Simulation summary

## MgAl2SiN4 in Cmc21, temperature: 300
Boltzmann equation in PET-MAD, on a structure that the potential relaxed and DFT didn't results
relative weight of the Wigner coherence term in κ_lat at 300 K (BTE with an ML interatomic potential): 0.59 %
fraction of the scattering of heat-carrying phonons arising from four-phonon (4ph) processes at 300 K in a Boltzmann transport calculation with a machine learning interatomic potential (MLIP): 1.6 %
Λ_50 at 300 K (phonon BTE, MLIP): 260.4 nm
aa component of the lattice thermal conductivity tensor at 300 K (phonon Boltzmann equation, ML interatomic potential): 95.34 W m-1 K-1
bb component of the lattice thermal conductivity tensor at 300 K (BTE with MLIP force constants): 103.76 W m-1 K-1
c-axis κ_lat at 300 K from Boltzmann transport with a machine-learned force field: 116.32 W m-1 K-1

## RbTlO2 in R-3m
r²SCAN results
magnetization M: 0.00 Bohr magnetons per atom